## InGa$_5$S$_6$ (P3m1, no. 156), $\mathrm{Zn_{In}}$ defect, 1 in 4
r2SCAN+D3(BJ)-ATM results
remark: doubtful
total spin moment m$_s$ of the cell: 0.999 μB

## AuCu4MgZn3 (Fmm2)
HSE06 hybrid DFT results
calculated band gap: 0.00 eV

## Hf$_2$Ti$_2$SnS$_{10}$ (C2/m, no. 12), two-dimensional crystal, 1 layer
HSE12s results
conduction band minimum below the vacuum level: 5.47 eV

## KIrTeSe (C2/m, no. 12)
MACE-MPA-0 (machine-learned potential) results
compression modulus: 47 GPa